formula & space group & system & functional & remark & result \\
\hline
ordered Ga$_{0.75}$Al$_{0.25}$P$_{0.25}$As$_{0.75}$ & #156 & neutral gallium on the phosphorus site ($\mathrm{Ga_{P}}$), supercell size: 32 atoms & r2SCAN & - & average outward relaxation of the first-neighbor shell around the defect 0.070 Å; maximum displacement of a host atom from its unrelaxed position 0.082 Å \\
inverse Heusler Mn$_{2}$CoSb(110) surface & - & thickness t = 6.3 Å & vdW-DF-cx & doubtful & mean density of states in a window of roughly ±0.2 eV centred on E$_{F}$ 1.158 states/eV per atom; spin polarization near E$_{F}$ -15.03 %; highest spin magnetic moment among all atomic sites 3.171 μB \\
titanium molybdenum aluminum carbide (Ti$_{2}$MoAlC$_{2}$) & #186 & - & r2SCAN & - & lattice constant a 3.040 Å; c 18.52 Å \\
Ir-Sn compound IrSn & #164 & lead-for-iridium substitution ($\mathrm{Pb_{Ir}}$), site fraction 1/18 & MS-PBEl & doubtful: it includes the strain energy of another functional's geometry & substitution energy 1.66 eV \\